Calculated properties

Q: What does PBEsol give for C_O in the Ti$_3$AlC(001)–m-HfO$_2$(001)–Ti$_3$AlC(001) capacitor stack (interface 1, 1.5 Å from the electrode's outermost plane, site bonded to 2 Hf and 1 Ti, 7.5×10¹³ /cm²) (remark: one site in one model; the defect moves or rebonds away from this site)?
A: The number of Bader electrons that the electrode gains from the defect is -1.16 and the Bader charge of the C atom is -2.17 e.

Task: estimate the LAK result for W on Si's site in a stack of amorphous SiO2 between W(110) electrodes with 1.8 more O per nm² (2.2 Å from the outermost electrode plane at interface 1, site bonded to 4 O, 8.8×10¹³ cm⁻²) (remark: one site in one model; the defect moves or rebonds away from this site; includes another atom's leaving its site; unstable Bader basins).
Answer: number of Bader electrons that the electrode gains from the defect -0.13 and Bader charge of the W atom 1.91 e

Task: estimate the PBEsol result for the La_Hf substitutional defect in the TiN(111)/m-HfO$_2$(001)/TiN(111) heterostructure (2.7 Å from the outermost electrode plane at interface 1, site bonded to 6 O, 6.3×10¹³ cm⁻²) (remark: one site in one model).
Answer: number of Bader electrons that the electrode gains from the defect 0.34 and Bader charge of the La atom 1.81 e

Q: What does PBEsol give for an O vacancy in a stack of amorphous HfO2 between Pt(111) electrodes (3.5 Å from the electrode's outer plane at interface 1, in the amorphous HfO2, at a site bonded to 3 Hf, 9.9×10¹³ per cm²) (remark: one site in one model; includes another atom's leaving its site)?
A: The number of Bader electrons that the electrode gains from the defect is 0.75.

Q: What does LAK give for O at an interstitial site in a stack of orthorhombic Hf$_{0.5}$Zr$_{0.5}$O$_2$ between two W(001) contacts (1.6 angstrom from the electrode's outer atomic plane at interface no. 2, 7.5×10¹³ per square centimetre) (remark: one site in one model)?
A: The number of Bader electrons that the electrode gains from the defect is -0.99 and the Bader charge of the O atom is -1.34 e.

Task: estimate the LAK result for interstitial O in a stack with an a-HfO$_2$ dielectric and W(110) top and bottom electrodes (1.2 angstrom from the electrode's outer atomic plane at interface no. 1, 8.8×10¹³ per square centimetre) (remark: one site in one model).
Answer: number of Bader electrons that the electrode gains from the defect -1.12 and Bader charge of the O atom -1.30 e

Q: What does PBEsol give for N on the O site of o-Hf$_{0.5}$Zr$_{0.5}$O$_2$ sandwiched between TiN(111) electrodes having 5.6 more O per nm² (interface 2, 1.3 Å from the electrode's outermost plane, site bonded to 3 Ti and 1 Zr, 6.3×10¹³ /cm²) (remark: one site in one model)?
A: The number of Bader electrons that the electrode gains from the defect is -0.29 and the Bader charge of the N atom is -1.64 e.

Q: What does PBEsol give for Cl doping on the O site in an amorphous Al$_2$O$_3$ capacitor stack with Ru(0001) electrodes on both sides (interface 1, 2.0 Å from the electrode's outermost plane, site bonded to 2 Al and 1 Ru, 10.5×10¹³ /cm²) (remark: one site in one model; the defect moves or rebonds away from this site)?
A: The number of Bader electrons that the electrode gains from the defect is 0.62 and the Bader charge of the Cl atom is -0.48 e.

Q: What does r2SCAN give for V_O in the m-HfO$_2$(010)/Mo(110) stack (two Mo(110) electrodes, O excess of 5.6 nm⁻²) (4-fold Hf-coordinated site in m-HfO$_2$, 4.4 Å from the electrode's outermost plane at interface 1, 9.4×10¹³ cm⁻²) (remark: one site in one model)?
A: The number of Bader electrons that the electrode gains from the defect is 0.01 and the shortest distance across the vacancy, Hf-Hf is 3.35 Å.

Task: estimate the r2SCAN result for oxygen vacancy in TiN(001)/a-Ta$_2$O$_5$/TiN(001) stack with oxygen content raised by 5.2 atoms per nm² (in amorphous Ta$_2$O$_5$, 4.4 Å from the outermost electrode layer at interface 1, site with 2 Ta nearest neighbours, areal density 8.6×10¹³ cm⁻²) (remark: one site in one model; includes another atom's leaving its site).
Answer: number of Bader electrons that the electrode gains from the defect 0.81 and shortest distance across the vacancy, Ta-Ta 5.78 Å

Q: What does LAK give for O_i defect in a TiN(001)/a-SiO$_2$/TiN(001) capacitor stack with an added O areal density of 1.7 nm⁻² (2.0 angstrom from the electrode's outer atomic plane at interface no. 1, 8.6×10¹³ per square centimetre) (remark: one site in one model)?
A: The number of Bader electrons that the electrode gains from the defect is -1.14 and the Bader charge of the O atom is -1.30 e.

Task: estimate the LAK result for C-substituted O site in an a-Al$_2$O$_3$ stack with Mo(110) electrodes on both sides and 6.2 more O per square nanometre (interface 1, 0.9 Å from the electrode's outermost plane, site bonded to 1 Al and 3 Mo, 8.9×10¹³ /cm²) (remark: one site in one model; the defect moves or rebonds away from this site; includes another atom's leaving its site).
Answer: number of Bader electrons that the electrode gains from the defect -0.44 and Bader charge of the C atom -1.91 e